Calculated properties

With DFT (LDA), we obtain for the palladium platinum silicide PdPt₃Si₄ (Cm) (remark: doubtful: it includes the strain energy of another functional's geometry) a configurational energy (Pm ordering taken as zero) of 1.335 meV per atom. Calculations on the tantalum niobium sulfide TaNbS₄ (Cm) with MS-PBEl (remark: doubtful: it includes the strain energy of another functional's geometry) yield a configurational energy (Pm ordering taken as zero) of 0.873 meV per atom. Calculations on Co3RuNi4Si4 (P-1) with SevenNet-l3i5 (machine-learned potential) (remark: doubtful: it relaxed to a cell whose proportions differ from the given one's by over 8%) yield a configurational energy (Pm ordering taken as zero) of 3.132 meV per atom. Calculations on Hg₄Se₃S (P-1) with HSE12 (remark: doubtful: it includes the strain energy of another functional's geometry) yield a configurational energy (Pm ordering taken as zero) of -0.128 meV per atom. With DFT-r2SCAN, we obtain for In₄N₃P (Cm) a configurational energy (Pm ordering taken as zero) of -2.811 meV per atom.